{"formula": "orthorhombic InS", "sg": "Pnnm", "case": "Re substituting for In, 1 in 16", "xc": "r²SCAN", "cell spin magnetic moment [μ_B]": 1.986, "maximum atom-resolved spin moment [μ_B]": 1.581}
{"formula": "Pt2NiAgAl6", "sg": "P3m1", "case": "(11-20) surface, 6.3 Å film", "xc": "SOGGA", "electronic density of states near the Fermi level (within about 0.2 eV) [states/eV per atom]": 0.402}
{"formula": "orthorhombic Mn2HfWO8", "sg": "Cmmm, orthorhombic", "xc": "r²SCAN", "remark": "not the ground state; doubtful", "me* [m_0]": 1.56}
{"formula": "pyrite-type PbO2", "sg": "Pa-3", "case": "P substituting for O, 1 in 16", "xc": "MS1", "calculated ε(lowest unoccupied) − ε(highest occupied) [eV]": 0.000}
{"formula": "tetragonal Sc3VRu4", "sg": "P4/mmm, tetragonal", "case": "La at the Sc position (14-fold site), 1 in 12", "xc": "HSE06", "electronic density of states near the Fermi level (within about 0.4 eV) [states/eV per atom]": 0.329}
{"formula": "monoclinic KO3I", "sg": "P2_1/m, monoclinic", "case": "(100) slab, 8.3 Å film", "xc": "HSE06", "calculated Eg (direct) [eV]": 4.777, "observed": "bulk KO3I (P1): optical gap = 4.02 eV (single crystal, 298 K, optical absorption edge)"}
{"formula": "orthorhombic AgCu9", "sg": "Pmmm, orthorhombic", "case": "(110) slab, 8.3 Å film", "xc": "r²SCAN+rVV10", "surface energy σ [J/m2]": 1.72}
{"formula": "tetragonal Sc2Cu2In", "sg": "P4/mbm, tetragonal", "case": "(100) slab, 7.1 Å film", "xc": "r²SCAN+D3(BJ)+SOC", "calculated band gap [eV]": 0.00}
{"formula": "RuAl8", "sg": "I4/mmm", "xc": "PBEsol", "electronic density of states near the Fermi level (within about 0.2 eV) [states/eV per atom]": 0.431}
{"formula": "orthorhombic ordered Ta0.5Nb1.5C", "sg": "Pmn2_1, orthorhombic", "case": "(100) slab, 6.1 Å film", "xc": "PET-MAD-S 1.6 (machine-learned potential)", "surface energy σ [J/m2]": 3.37}
{"formula": "orthorhombic Pb3SnSeTe3", "sg": "Pmm2, orthorhombic", "case": "neutral Te self-interstitial, 32-atom cell, from the pure elements", "xc": "LDA", "defect formation enthalpy ΔHf [eV]": 1.81}
{"formula": "SnTe2", "sg": "P42/nmc", "xc": "r²SCAN+D3(BJ)", "cell length a [Å]": 4.263, "lattice parameter c [Å]": 12.09, "D_calc [g/cc]": 5.651, "mean NN distance [Å]": 2.781, "mean nearest-neighbour (NN) distance of tellurium for a coordination number of 2 [Å]": 2.781}